Calculated properties

According to GAM, CuHg<sub>2</sub>GaTe<sub>3</sub>S (P1, no. 1) (remark: doubtful: the gap is so narrow that the bands may be crossed or inverted) has a calculated energy band gap of 0.0 eV.